Simulation summary

fluorite TiO2 | PBEsol+U (remark: doubtful: it includes the strain energy of another functional's geometry) | E − E_anatase: 232.7 meV per atom